Calculated properties

The reaction Si-O + NH3 → Si-NH2 + H-O of one molecule with one Si-O bond in amorphous SiO₂ (densified) (scission of a representative 1.62 Å bond, with 4 O around the attacked silicon and 2 Si subtending 125° at the leaving oxygen) was studied in transition-state theory on r²SCAN+rVV10 (remark: not checked against measurements; the glass is a bond-switching model; other bonds change too; includes the molecule's move from another atom, where it may react more easily; a higher saddle may lie on the way; no tunnelling or back reaction), where its decadic logarithm of the kinetic prefactor in s⁻¹ with the zero-point vibrational term at 25 °C equals 15.5, its log10 of the first-order rate constant in s⁻¹ at 400 °C for a molecule adjacent to the bond equals 2.6, its decadic logarithm of the kinetic prefactor in s⁻¹ with the zero-point vibrational term at 400 °C equals 14.1, its log10 of the first-order rate constant in s⁻¹ at 900 °C for a molecule adjacent to the bond equals 7.1 and its decadic logarithm of the kinetic prefactor in s⁻¹ with the zero-point vibrational term at 900 °C equals 13.7.

The reaction As-Se + HF → As-F + H-Se of one molecule with one As-Se bond in amorphous As2Se3 (at one 2.41 Å bond picked as typical, with the attacked As bonded to 3 Se, and the leaving Se to 2 As at an angle of 94° to the bond) was studied in transition-state theory on r²SCAN+rVV10 (remark: not checked against measurements; a learned potential made the glass; the highest of 2 saddles; no tunnelling or back reaction), where its decadic logarithm of the kinetic prefactor in s⁻¹ with the zero-point vibrational term at 900 °C equals 12.5.